DFT results

Formula & Symmetry & System & Method & Hf–P nearest-neighbour bond length for charge +1 [Å] & Δr(Hf) from the lattice site, q = +1 [Å] \\
\hline
Ga$_{3}$AlP$_{4}$ & P-43m & Hf incorporated on the Ga sublattice, alloy with ordered site occupancies & HSE06 & 2.51 & 0.02 \\